According to HSE06+D3(BJ), SiSTe (No. 2) has a calculated width of the largest electronic gap close to EF of 2.599 eV and a calculated energy gap between occupied and unoccupied states of 2.599 eV. According to optPBE-vdW, a neutral vacancy on the Pt sublattice (V_Pt) (site 3 of 5) in MoCoPt14 (No. 123) (supercell size: 32 atoms) (remark: doubtful) has a cell spin magnetic moment of 6.177 μ_B. According to r²SCAN, a S-for-O substitution (S_O) (site 2 of 3) in ordered Cd0.75Zn0.25O (No. 31) (1 of 16 replaced) has a unit-cell parameter a of 7.093 angstrom, a lattice parameter b of 6.097 angstrom, a lattice constant c of 5.701 angstrom, a mean distance between the dopant and its 4 nearest neighbours of 2.437 angstrom and a volume change per atom of 2.607 %. At the PET-OMat-S (machine-learned potential) level, Ag2Cu4BiAsSe8 (No. 38) shows an average volume per atom of 24.6 Å^3/atom. At the BLYP level, the (11-20) surface of K2PbSnAs2 (No. 156) (10.5-Å-thick slab) shows an E_vac − E_VBM of 3.27 eV. At the PET-OMat-S (machine-learned potential) level, the (010) surface of palladium diselenide (No. 205) (6.0-Å-thick slab) shows a surface formation energy of 0.20 J m⁻². At the GGA-PBEsol level, Nb2In5 (No. 127) shows an average volume per atom of 21.1 Å^3/atom. According to r2SCAN+D3(BJ)-ATM, the (010) surface of Ba4SrAu (No. 11) (12.5-Å-thick slab) has a work function Φ of 2.31 eV. At the HISS level, the (11-20) surface of PtAu3 (No. 187) (8.4-Å-thick slab) shows a calculated bandgap of 0.00 eV. At the GGA-PBEsol level, TiNbMoAl (No. 99) shows a B0 of 164 GPa. At the HSE level, Zr2IrCo (Cmcm) shows a density of states within about 0.4 eV of the Fermi energy of 0.347 states/eV per atom. At the r²SCAN level, CdInAsS (No. 160) shows a formation energy per atom of -0.59 eV per atom.